Simulation summary

WC predicts that ordered Hf0.75Ti0.25W2 [R3m] (+1.6% strain applied along the [0001] axis) has a D(E) averaged from about 0.4 eV below to about 0.4 eV above E_F of 0.482 states/eV per atom. GGA-PBEsol predicts that RuNiCo [P3m1] (remark: doubtful) has a D(E) averaged from about 0.4 eV below to about 0.4 eV above E_F of 1.321 states/eV per atom and a maximum site-projected spin moment of 1.630 μB. LDA gives rhombohedral Bi [R-3m] (remark: doubtful) a D(E) averaged from about 0.4 eV below to about 0.4 eV above E_F of 0.182 states/eV per atom. GGA-PBEsol predicts that In4B4As3Sb5 [Pmm2] (+1.5% uniaxial strain along [100]) has a D(E) averaged from about 0.4 eV below to about 0.4 eV above E_F of 0.194 states/eV per atom, a strain energy of 0.682 meV atom⁻¹ and a uniaxial stress σ (positive in tension) of 0.825 GPa. LDA gives Li1 Nb2 O4 [Fd-3m] a D(E) averaged from about 0.4 eV below to about 0.4 eV above E_F of 0.416 states/eV per atom. GGA-PBE gives C1 O4 Pb1 [P4/nbm] (remark: doubtful: the average over energy may be far from the value at the Fermi level itself, and can even change the other way) a D(E) averaged from about 0.4 eV below to about 0.4 eV above E_F of 0.683 states/eV per atom. optB88-vdW predicts that N6 V1 Zr5 [C2/m] has a D(E) averaged from about 0.4 eV below to about 0.4 eV above E_F of 0.360 states/eV per atom, a degree of spin polarisation around E_F of 8.11 % and a maximum site-projected spin moment of 1.728 μB. r²SCAN predicts that Bi1 Cs1 O8 Re2 [P-3m1] (+3% (0001) biaxial strain, out-of-plane dimension fixed) has a D(E) averaged from about 0.4 eV below to about 0.4 eV above E_F of 0.515 states/eV per atom, a strain energy of 6.683 meV atom⁻¹ and an avg. in-plane stress (+ = tension) of 1.799 GPa. GGA-PBE gives Ge4 Ni3 Pt1 Ru3 [P3m1] a D(E) averaged from about 0.4 eV below to about 0.4 eV above E_F of 0.715 states/eV per atom. GGA-PBE gives Hf1 Se8 Sn3 [Pm-3m] a D(E) averaged from about 0.4 eV below to about 0.4 eV above E_F of 0.737 states/eV per atom. RPBE predicts that Co3S4 [Fd-3m] (+1.5% biaxial strain in the (110) plane) has a D(E) averaged from about 0.4 eV below to about 0.4 eV above E_F of 0.689 states/eV per atom. GGA-PBEsol gives Hg1 Ni2 Sn1 [P-3m1] a D(E) averaged from about 0.4 eV below to about 0.4 eV above E_F of 0.631 states/eV per atom and a ΔE relative to the P-6m2 configuration of 18.67 meV atom⁻¹.